DFT results

[HSE06 hybrid DFT] missing O atom near the interface of amorphous ZrO2 with amorphous SiO2, 3.0 Å into the amorphous ZrO2 from interface 2, at a site bonded to 4 Zr (remark: one site in one model; this method missed its lab check): isotropic Zr-91 hyperfine coupling constant of the atom with the largest spin density, charge state +1 = -137.0 MHz
[ωB97M-V/SMD//B3LYP-D4] first intermediate in the aqueous cleavage of the Si-Si bond of Si(OH)3-Si(SiH3)(GeH3)2 (a cluster model of SiGe) by water, 3 further explicit waters, in pure water, associative path; at this point: adduct: Wiberg bond index of the Si–Si bond to the leaving group = 0.83, IAO partial charge of the central Si = 1.57 e, IAO atomic charge on the departing Si atom = -0.20 e